DFT results

interstitial H at the RuAl(110)/Ta-terminated WC-type TaN(0001) interface, Γ = 1/1.51 atoms/nm², 6:10 interface supercell, twisted by 24.7°, TaN lattice strained 1.6% and -0.5% by RPBE (remark: not checked against measurements; an idealized interface, with no sites tried inside the TaN) => segregation energy from an interstitial site in bulk RuAl (negative if bound) (most stable site) -0.41 eV
interstitial O at the Σ7 (321)[-111] symmetric tilt grain boundary in CsCl-type RuAl, areal solute density 1/1.00 nm⁻² by r²SCAN (remark: not checked against measurements) => segregation energy from an interstitial site in bulk RuAl (negative if bound) (most stable site) -1.01 eV
interstitial H at the RuAl(110)/Ti-terminated TiN(111) interface, Γ = 1/1.64 atoms/nm², 13:21 interface supercell, twisted by 11.3°, TiN lattice strained 1.7% and -1.2% by r²SCAN (remark: not checked against measurements; an idealized interface, with no sites tried inside the TiN) => segregation energy from an interstitial site in bulk RuAl (negative if bound) (most stable site) -0.63 eV
interstitial N at the metastable form of the coincidence interface of RuAl(110) with O-terminated α-quartz SiO2(0001), Γ = 1/1.26 atoms/nm², 10:6 interface supercell, twisted by 0°, SiO2 lattice strained 1.1% and -1% by r²SCAN (remark: not checked against measurements; an idealized interface, with no sites tried inside the SiO2; the partner has distorted; the clean interface may be only metastable; may not be fully relaxed; the host has moments that may be an artifact; the interface was relaxed in a higher electronic state) => segregation energy from an interstitial site in bulk RuAl (negative if bound) (most stable site) -1.79 eV